r2SCAN with HSE06 band edges predicts that a Mn substitutional on Zn in defect chalcopyrite zinc gallium selenide (space group I-4, tetragonal) (in the growth regime where the defect forms most readily) (remark: further charges may be stable) has a formation energy with the Fermi level at midgap of 0.01 eV.